DFT-PBEsol gives a (11-20) slab of ordered Zr0.75Ti0.25As (P3m1, trigonal) (t_film = 9.3 Å) a mean density of states in a window of roughly ±0.2 eV centred on E_F of 0.612 states/eV per atom. DFT (LDA) gives the (101) surface of Ta4NiP (P4/mcc) (3.8 Å film) a mean density of states in a window of roughly ±0.2 eV centred on E_F of 0.919 states/eV per atom. DFT (r2SCAN) gives a (11-20) slab of MoCo3Si5 (P3m1, trigonal) (t_film = 5.7 Å) a mean density of states in a window of roughly ±0.2 eV centred on E_F of 0.520 states/eV per atom. hybrid DFT (HSE06) gives Nb8Mo (I4/mmm, tetragonal) a mean density of states in a window of roughly ±0.2 eV centred on E_F of 1.072 states/eV per atom. DFT (r2SCAN) predicts that Sr2PdCuAs2 (P-6m2, hexagonal) has a mean density of states in a window of roughly ±0.2 eV centred on E_F of 0.226 states/eV per atom. hybrid DFT (HSE06) predicts that Ru5Rh (P-6m2) has a mean density of states in a window of roughly ±0.2 eV centred on E_F of 0.725 states/eV per atom. DFT (r2SCAN) gives a (001) film of Y5AuTe4 (slab thickness of about 9 Å, indexed in the ordered cell, Y atoms nearest the surface replaced with Gd) a mean density of states in a window of roughly ±0.2 eV centred on E_F of 0.494 states/eV per atom, a spin polarisation of the electronic states near the Fermi level of -32.25 % and a maximum spin magnetic moment on a single atom of 6.913 μB. DFT-PBEsol predicts that the (100) surface of Y5P4S (I4/m) (8.8 Å film) has a mean density of states in a window of roughly ±0.2 eV centred on E_F of 0.241 states/eV per atom. HISS gives the (111) surface of YbIn3 (Pm-3m) (7.9 Å film) a mean density of states in a window of roughly ±0.2 eV centred on E_F of 0.474 states/eV per atom. OFR2 predicts that TaNb2W3 (P4/mmm, tetragonal) has a mean density of states in a window of roughly ±0.2 eV centred on E_F of 0.716 states/eV per atom. vdW-DF-cx gives a (1 0 0) slab of WPtNi (I4mm, tetragonal) (t_film = 6.8 Å) a mean density of states in a window of roughly ±0.2 eV centred on E_F of 0.906 states/eV per atom, a spin polarisation of the electronic states near the Fermi level of -9.64 % and a maximum spin magnetic moment on a single atom of 0.400 μB. MGGAC predicts that RhPd2In6 (P-3m1, trigonal) has a mean density of states in a window of roughly ±0.2 eV centred on E_F of 0.409 states/eV per atom. HSE03 predicts that a (1 0 0) slab of Pt2Au3Ag2 (C2/m, monoclinic) (t_film = 9.5 Å) has a mean density of states in a window of roughly ±0.2 eV centred on E_F of 0.312 states/eV per atom. DFT (LDA) gives a (100) film of LaBi3 (approximately 9 Å in thickness, {110}-oriented with respect to the parent tetragonal axes) a mean density of states in a window of roughly ±0.2 eV centred on E_F of 0.647 states/eV per atom. r2SCAN+rVV10 gives a (10-10) slab of HfNiAuAl (P-3m1, trigonal) (t_film = 3.7 Å) a mean density of states in a window of roughly ±0.2 eV centred on E_F of 0.741 states/eV per atom. DFT-PBEsol predicts that a (11-20) slab of Zr4ZnGaC2 (P-6m2, hexagonal) (t_film = 6.6 Å) has a mean density of states in a window of roughly ±0.2 eV centred on E_F of 0.714 states/eV per atom. DFT (LDA) gives the (110) surface of Sc5Ru4Au (P4/mmm) (4.5 Å film) (remark: doubtful) a mean density of states in a window of roughly ±0.2 eV centred on E_F of 0.665 states/eV per atom. HSE12s+SOC gives In2AlSb3 (Cm) a mean density of states in a window of roughly ±0.2 eV centred on E_F of 0.363 states/eV per atom. DFT (LDA) gives a (100) film of YIr2P2 (film thickness ~8 Å, plane indexed on the ordered lattice) a mean density of states in a window of roughly ±0.2 eV centred on E_F of 0.500 states/eV per atom. hybrid DFT (HSE06) gives a (010) film of Sc3Sb2Te (about 12 Å thick ({110} on the underlying cubic axes), with Bi for the outermost Sb) a mean density of states in a window of roughly ±0.2 eV centred on E_F of 0.491 states/eV per atom. DFT-PBEsol predicts that a (10-11) film of Pd7Ag2 (film thickness ~11 Å, {311}-oriented with respect to the parent cubic axes, Cd in place of the outermost Ag) has a mean density of states in a window of roughly ±0.2 eV centred on E_F of 1.355 states/eV per atom. r2SCAN+D3(BJ)-ATM predicts that In3Se2S2 (C2/m, monoclinic) has a mean density of states in a window of roughly ±0.2 eV centred on E_F of 0.177 states/eV per atom. DFT (r2SCAN) gives WMo2Ge6 (Immm, orthorhombic) a mean density of states in a window of roughly ±0.2 eV centred on E_F of 0.174 states/eV per atom. BEEF-vdW gives a (1 0 0) slab of Co2Pt2Ni3 (C2/m, monoclinic) (t_film = 4.0 Å) a mean density of states in a window of roughly ±0.2 eV centred on E_F of 1.225 states/eV per atom, a spin polarisation of the electronic states near the Fermi level of -71.94 % and a maximum spin magnetic moment on a single atom of 1.959 μB.